GaAuCa2 (P4/mmm)
functional: PET-OMat-S (machine-learned potential)
elastic constant C44: 30.86 GPa
Poisson's ratio (Hill average): 0.264
longitudinal speed of sound in a polycrystal: 3.658 km/s
transverse speed of sound in a polycrystal: 2.073 km/s
elastic Debye temperature: 236.4 K

SnGeO4 (I41md)
functional: TM
calculated band gap: 1.56 eV

ZnRu4V3(11-20) surface (R-3m), 4.2 Å film
functional: HISS
calculated band gap: 0.00 eV

Pd6Ba2GeAs (R-3m)
functional: SevenNet-0 (machine-learned potential)
lowest optical phonon at the zone centre (negative if imaginary): 48.35 cm⁻¹

PdKCsH2(110) surface (I4mm), 9.0 Å film
functional: HLE17
ionization potential: 3.52 eV

GaAu2Zr(110) surface (Fm-3m), 7.0 Å film
functional: PBEsol
surface energy: 1.31 J/m²

AgAlO2 (P63/mmc), In substituting for Al, 1 in 8
functional: r2SCAN
lattice constant a: 2.934 Å
lattice constant c: 12.29 Å
mean distance from the doped site to its 6 nearest neighbours: 2.100 Å
change in volume per atom: 4.205 %

ZnAg2La(10-10) surface (R-3m), 7.9 Å film
functional: r2SCAN
mean distance to the nearest neighbour: 2.804 Å
distance between the film's outermost nuclei: 6.335 Å
shortest distance between two atoms: 2.618 Å